Computed values

r2SCAN ΔSCF on r2SCAN+rVV10 geometries run on (101)-oriented α-cristobalite SiO2 with a single-silanol surface concentration of 4.9 × 10¹⁴ cm⁻², C atom (in C7H13HfN2; bonded to 3 H and N; one of 2 alike) of the adsorbed product of the step O-Hf(C5H5)(NMe2)2* + NH3 → O-Hf(C5H5)(NH2)(NMe2)* + HNMe2 (earlier: HfCp(NMe2)3 binds at O-H and loses NMe2 as HNMe2), surface concentration Γ = 0.61 nm⁻² (remark: its lab check passed, but had no case like this; the product may have lower forms) finished: BE(C 1s) relative to E_vac of the surface prior to adsorption (single-line experimental calibration) = 291.20 eV